First-principles data

transition-state theory on optB88-vdW//r²SCAN+rVV10 (no better than guessing on published processes) predicts that the initial uptake of tetrakis(dimethylamido)hafnium after the inhibitor bis(dimethylamino)dimethylsilane (100 Pa; a layer with a one-molecule gap in each cell wherever it stays) on bare C54-TiSi2(001) versus amorphous HfO2 with 6.7 OH per nm² (precursor at 10 Pa) (remark: r2SCAN+rVV10 missed its lab check on sticking probabilities; first steps on ideal surfaces, not a film's selectivity; one patch of a glass that a learned potential made; the slab has a lower form; this approach missed its lab check on selectivity; uptake on HfO2 may be too high; uptake on TiSi2(001) may be too high) has a log10 of the uptake rate on TiSi2(001) over that on HfO2 (150 °C) of 0.0, a log10 of the uptake rate on TiSi2(001) over that on HfO2 (250 °C) of 0.0 and a log10 of the uptake rate on TiSi2(001) over that on HfO2 (350 °C) of 0.0.